Calculated properties

formula & space group & case & theory & remark & result \\
\hline
monoclinic ZrO2 & P21/c & F on O's site, on the O site with 3 Zr neighbours at a mean 2.09 Å, net spin 0 μB at charge +1 and 1 μB at charge 0 & HSE06 & the host also self-traps holes; such energies were too low in their lab check & classical (Franck-Condon) emission energy for radiative hole capture at charge 0 4.26 eV \\
(V_O + 2H) defect near the interface of HfO2 with the Si(001) substrate & - & located 2.7 Å into the amorphous HfO2 film from interface 1, the upper (001) silicon surface & r2SCAN & one site in one model; a nearby site is lower; a lower state of another sort isn't counted; a lower structure may be missing; not checked against measurements & binding energy (positive if bound) relative to 2 separate atoms of interstitial H 6.9 Å into the amorphous HfO2 (Fermi level at the VBM of Si) -0.46 eV; binding energy (positive if bound) relative to 2 separate atoms of interstitial H 6.9 Å into the amorphous HfO2 (Fermi level at mid-gap of Si) 0.30 eV; binding energy (positive if bound) relative to 2 separate atoms of interstitial H 6.9 Å into the amorphous HfO2 (Fermi level at the CBM of Si) 1.32 eV \\
sphalerite (ZnS) & - & antisite S on the Zn sublattice, overall spin moment 0 μB when the defect charge is +2, 1 μB when it is +1 & r2SCAN & the spin is unsure; one charge would lose its carrier to a band; such energies were too low in their lab check & vertical optical emission energy, conduction band to defect, charge +2 before capture 2.50 eV; vertical hole photoionization energy of the defect in charge state +2 0.21 eV \\
interstitial O near the interface of amorphous Al2O3 on amorphous InGa3Zn2O8 & - & 0.8 Å into the amorphous InGa3Zn2O8 from interface 1, bonded to 1 O + 1 Zn at charge +1, bonded to 1 Al + 1 Ga + 1 Zn at charge -2 & HSE06 & one site in one model; a metastable level; the glass itself may hold the carrier; includes a wider rearrangement of the stack; the defect moves or rebonds away from this site; its depth differs with its charge; this method missed its lab check; includes rebonding & ΔQ (0/-1) 8.8 amu^½ Å \\
β-Ga2O3 & C2/m & Li on Ga's site next to Zr on Ga's site, in its lowest form at each charge & r2SCAN & its two charges lie on unlike sites or axes; one charge would lose its carrier to a band; not checked against measurements & E(+/0) - E_VBM -0.06 eV; pressure coefficient of the (+1/0) transition level relative to the valence band maximum -12 meV/GPa; ∂(E_CBM − ε(+1/0))/∂P 57 meV/GPa \\
polar orthorhombic (Pca21) Hf0.25Zr0.75O2 with Sr on 6.25% of the cation sites and compensating vacancies on 3.12% of the O sites & - & stress-free, one quasi-random Zr23Hf7Sr2O62 cell, single domain, axis 1 the long one and 3 along the polarization as counted from fluorite & LDA & not checked against measurements & piezoelectric coefficient e33 -1.67 C/m2; piezoelectric coefficient e31 -0.79 C/m2; piezoelectric coefficient e32 -1.83 C/m2; piezoelectric coefficient e15 -0.15 C/m2; piezoelectric coefficient e24 0.61 C/m2 \\
α-Al2O3 & R-3c & Au interstitial, charge 0, spin 1/2, about C1 symmetry, nucleus: O with 3 Al at 1.80 to 1.90 Å and 1 Au at 2.19 Å, 2.19 Å from the atom with the most spin & HSE06 & this charge is never the stable one & local p-channel spin population (PAW-sphere projection) 0.104 electrons \\
clean wz-ZnO(10-10) surface & - & Cl atom (in Cl3Si; bonded to Si; one of 2 alike) of the adsorbed product of the step SiCl3* → SiCl2* + Cl* (earlier: Si2Cl6 dissociates at its bond to SiCl3; SiCl3 = trichlorosilyl), areal coverage of 0.75 per square nanometer & PBEsol ΔSCF on r²SCAN+rVV10 geometries & not checked against measurements; the product may have lower forms & Cl 2p3/2 BE shift (reference: Cl attached to Si in Si2Cl6 vapor) -2.08 eV \\
amorphous Ga-Zn oxide (Ga:Zn = 1:1) & - & O atom (bonded to 1 Ga and 2 Zn; 2.62 Å from the defect) at interstitial H (charge -1; as H on metal; nearest metals Zn at 1.7 Å, Zn at 1.7 Å, Zn at 2.8 Å, Zn at 3.1 Å and Ga at 3.2 Å) & r2SCAN & such values missed their lab check; a learned potential made the glass; usually not the lowest form at this charge; the sign means little, as η is near 1 & ¹⁷O QCC (C_Q) 4.55 MHz; electric field gradient asymmetry parameter 0.92 \\
bare monoclinic WO3(001) & - & etch step SF4(g) → F (on 1 W) + SF3 (on 1 O) (SF4 breaking its S-F bond), 1.08 nm² cell & HSE06-D3(BJ)//r²SCAN+rVV10 & not checked against measurements; a higher saddle may lie on the way & intrinsic barrier from the adsorbed state 1.60 eV; apparent activation barrier relative to the separated reactants 0.93 eV; Ea,rev 0.88 eV; maximum energy climb along the reaction path, from any state to a later one 1.60 eV \\
clean m-HfO2(001) & - & C atom (bonded to 2 H, C and Ga; one of 2 alike) of intact adsorbed GaEt3, areal coverage of 0.95 per square nanometer & r²SCAN ΔSCF on r²SCAN+rVV10 geometries & not checked against measurements; the surface is metastable, as it has a lower form & C 1s chemical shift relative to C bonded to 2 H, C and Ga in gas-phase Ga(C2H5)3 -0.59 eV; initial-state contribution to ΔEB(C 1s) relative to C bonded to 2 H, C and Ga in gas-phase Ga(C2H5)3 0.49 eV; final-state (screening) part of the C 1s shift (relative to C bonded to 2 H, C and Ga in gaseous GaEt3) -1.08 eV \\
diamond (C) & - & Be–vacancy pair (Be_C–Vac_C), charge +1, spin 1/2, about Cs symmetry, nucleus: C with 4 C at 1.53 to 1.56 Å, 5.97 Å from the atom with the most spin, mean of 2 alike & r²SCAN on HSE06 geometries & may not be the lowest state of this charge & integrated spin magnetization in the atom's Voronoi volume 0.019 electrons \\
Rh & Fm-3m & substitutional-interstitial Ti-O pair (Ti on the Rh site), 108-site supercell, pair distance 1.87 Å, no shared host neighbors, O coordinated to 3 Rh & RPBE on rescaled r²SCAN geometries & not checked against measurements; the interaction reaches far, so further shells and periodic images may matter & binding energy Eb (positive values indicate an attractive interaction) 0.797 eV \\
gaseous Sn(NMe2)4 & - & name: tetrakis(dimethylamido)tin (TDMASn) & binary-encounter-Bethe (BEB) theory on G0W0 levels//ωB97X-D3(BJ) & not checked against measurements & electron collisional ionisation rate coefficient in a Maxwellian plasma with kT_e = 2 eV 1.5e-15 m³/s; electron collisional ionisation rate coefficient in a Maxwellian plasma with kT_e = 3 eV 1e-14 m³/s; electron collisional ionisation rate coefficient in a Maxwellian plasma with kT_e = 5 eV 5.7e-14 m³/s; electron collisional ionisation rate coefficient in a Maxwellian plasma with kT_e = 10 eV 2.8e-13 m³/s \\
gas-phase dissociation MoCl5(py)⁺ → MoCl4(py)⁺ + Cl & - & py: pyridine & ωB97M-V//ωB97X-D3(BJ) & not checked against measurements; far from the other functionals & dissociation energy at 0 K 1.13 eV \\
shorted capacitor of wurtzite Al0.67Sc0.33N (0001) on Mo(110) and under Ru(0001) & - & 8 cation planes thick, ordered alloy with zigzag chains of the rarer cation, bcc Mo and hcp Ru strained to fit the film, abrupt single-domain model, polarized toward the top interface, planes counted from the interface that the polarization points away from & r²SCAN+rVV10 & not checked against measurements & electronic density of states D(EF) in cation layer 7 0.012 per eV per cation; electronic density of states D(EF) in cation layer 8 0.056 per eV per cation \\
diffusion of the interstitial H in bulk C54 TiSi2 & - & - & PBEsol & the same calculation in r2SCAN missed its lab check & migration barrier Em 0.44 eV \\
InN(10-10) surface without adsorbates & - & reaction CBr4(g) → CBr3* + Br* (dissociative adsorption; CBr3 goes to the In atom and Br to the N atom) at two bonded surface atoms (bare In and bare N), slab model with a 1.61 nm² lateral cell & RPBE//r²SCAN+rVV10 & not checked against measurements & adsorption energy before reaction, E(adsorbed) − E(separated) -0.15 eV; reaction energy from separated reactants to product -0.57 eV \\
gas-phase dissociative electron attachment e⁻ + SbMe2(tBu) → SbMe2⁻ + tBu & - & - & ωB97M-V//ωB97X-D3(BJ) & not checked against measurements & thermodynamic threshold energy at 0 K 1.31 eV \\
aqueous oxidation of the Si-P bond of SiH2(OH)-PH2 (a cluster model of phosphorus-doped silicon) by ClO⁻ & - & with 3 extra water molecules treated explicitly, 1 mol L⁻¹ etchant, oxidation via a multistep mechanism & ωB97M-V/C-PCM//B3LYP-D4 & this method missed its lab check; the change with temperature is unreliable; only the oxidant's O transfer was searched, and its Cl transfer may be much faster & log10 of the Eyring rate constant per bond (s⁻¹) at 80 °C and 1 M etchant 5.2 \\
gas-phase electron-impact dissociative ionization WCl5(SH) + e⁻ → Cl⁺ + WCl4(SH) + 2e⁻ & - & - & CCSD(T)//ωB97X-D3(BJ) & not checked against measurements; some of this molecule's thresholds have a large triples correction & thermodynamic threshold energy at 0 K 14.71 eV \\
amorphous TiO2 & - & reaction Ti-O + H2S → Ti-SH + H-O of one molecule with one Ti-O bond, at one 2.08 Å bond picked for a low transition state and for a low product, with the attacked Ti bonded to 5 O, and the leaving O to 2 Ti at an angle of 143° to the bond & rev-vdW-DF2 on r²SCAN+rVV10 geometries & barely checked against measurements; a learned potential made the glass; other bonds change too; probably about 0.2 eV too low, to judge by coupled cluster on molecules; the search is unsure in glasses with a metal; includes the molecule's move from another atom, where it may react more easily; the attacked bond doesn't fully break & ETS − E(lowest state of the molecule beside the bond) 0.40 eV \\
ZrB2 & P6/mmm & Bi diffusion by exchange with a vacancy, Zr-site substitutional–vacancy pair, vacancy also on the Zr site & r2SCAN & not checked against measurements; an upper bound; activation energies built on it missed their lab check & migration energy in the (001) plane 5.29 eV; upper bound on the 3D migration barrier 8.34 eV; maximum saddle-point energy of the dopant-moving jumps, with the lowest dopant–vacancy pair as zero 1.08 eV \\
a-InGaZnO4 & - & one N2 molecule, deepest energy well in a single cell, centered 1.2 Å from the closest atom of the undisturbed matrix, with a closest contact of 2.57 Å between N and O & r²SCAN+rVV10 & not checked against measurements; a learned potential made the glass; bonds of the glass change & solution energy (relative to the free gas, negative if bound) 1.12 eV; change in zero-point energy on dissolution 0.07 eV \\
hydroxyl-covered hexagonal La2O3(0001) bearing 10.0 OH groups per square nanometer & - & Ti atom (in Cl3Ti; bonded to 3 Cl, and to 3 O of the surface) of the adsorbed product of the step O-H* + TiCl4 → O-TiCl3* + HCl, areal coverage of 0.83 per square nanometer & r²SCAN+rVV10 & one of several forms of this termination; the surface is metastable, as it has a lower form; the product may have lower forms & distance from Ti to its nearest bonded Cl neighbour 2.37 Å; length of the longest titanium–chlorine bond 2.40 Å; shortest adsorbate–surface Ti–O distance 1.77 Å; length of the longest bond from titanium to surface oxygen 2.08 Å; height h above the top non-H atom of the adsorbate-free slab 0.7 Å \\
HCOOH(a) → COOH(a) + H(a) on Ru(0001) precovered with 0.6 p-cymene/nm² & - & 1.59 nm² cell, cymene: p-cymene & RPBE//rev-vdW-DF2 & the clean surface's cell may differ in width & transition-state destabilization relative to the clean surface, both energies referenced to the gas (positive = less stable) 0.03 eV \\
vacancy of O at the head-to-tail 90° domain wall on (011) in polar orthorhombic (Pca21) Hf0.5Zr0.5O2 & - & a twin that exchanges b and c, by the operation (a,c,b), cations ordered in planes that alternate along a, charge 0, defect at (0.25, 0.75, 0.75) of the non-polar parent's cell, 3-fold O site, one defect per 75 Å² of wall & r²SCAN+rVV10 & not checked against measurements; the wall slides freely from some places & defect binding energy at the domain wall, where positive values favor binding 0.257 eV \\
gaseous Si2F6 & - & name: hexafluorodisilane & G0W0@ωB97X-D3(BJ)//ωB97X-D3(BJ) & - & binding energy of occupied level 1 counted down from the HOMO, degenerate levels counted once 13.3 eV; binding energy of occupied level 2 counted down from the HOMO, degenerate levels counted once 16.2 eV; binding energy of occupied level 3 counted down from the HOMO, degenerate levels counted once 16.7 eV; binding energy of occupied level 4 counted down from the HOMO, degenerate levels counted once 17.5 eV; binding energy of occupied level 5 counted down from the HOMO, degenerate levels counted once 18.7 eV; binding energy of occupied level 6 counted down from the HOMO, degenerate levels counted once 18.9 eV \\
diffusion of the interstitial O along the coincidence interface of tetragonal MoSi2(110) with N-terminated wurtzite AlN(000-1) & - & 4:9 surface unit cells, twist angle 0.1°, in-plane strain in AlN of -2.8% and -3.1% & RPBE & the same calculation in r2SCAN missed its lab check; an idealized interface & migration barrier along [-111] 1.22 eV; migration energy in the plane, orthogonal to [-111] 1.22 eV; lowest-direction migration energy relative to bulk 0.40 eV; migration barrier in the easiest direction minus the bulk's, plus the segregation energy -3.74 eV \\
Si(110)–H surface & - & band of the Ge-H stretch of GeH bonded to three Si (2 modes per cell) at the reacting site before the step H* + H* → H2(g) (at two top atoms that face each other across a trough (Ge-H and Ge-H)), computational cell 1.3 nm² in area & rev-vdW-DF2 & - & average length of the bonds undergoing the stretching vibration 1.555 Å \\
β-Si3N4(0001) with 6.0 NH2 and 6.0 NH per nm² & - & band of the skeletal bend at Si bonded to C, N and two O (mixed with the Si-C stretch of C bonded to two C and Si; the highest in wavenumber of 3 such; one mode per cell) at the reacting site after the step N-H* + SiPh(OMe)3 → N-SiPh(OMe)2* + MeOH, 1.5 nm² cell & r²SCAN+rVV10 & such values missed their lab check in r2SCAN+rVV10; the product may have lower forms & vibrational frequency in the harmonic approximation 742 cm-1; harmonic frequency with H replaced by D 710 cm-1 \\
the aqueous cleavage of the Si-O bond of Si(OH)F2-OH by F⁻ with NH4⁺ & - & 3 further explicit waters, etchant at 1 mol/L, its parts already together, associative path & B3LYP-D4/C-PCM & this method missed its lab check & Gibbs free energy increase at 25 °C between the two points that define the ωB97M-V barrier 51.6 kJ/mol \\